We ran DFT (PBEsol) on Cl at the Σ5 (310)[001] symmetric tilt grain boundary in bcc W (1.26 solute atoms per nm²) (remark: the same calculation in r2SCAN missed its lab check) and found that its lowest segregation energy E_seg,min with respect to the most stable solute site in bulk W (negative if bound) is -2.04 eV.
When O diffusion along the coincidence interface of W(001) with TiN(001) (coincidence-site match of 8:9 surface cells, θ = 45°, TiN strain -0.2%, -0.2%) is calculated with RPBE (remark: the same calculation in r2SCAN missed its lab check; an idealized interface), the segregation energy from the energetically most favorable site in bulk tungsten (negative if exothermic) is -3.64 eV.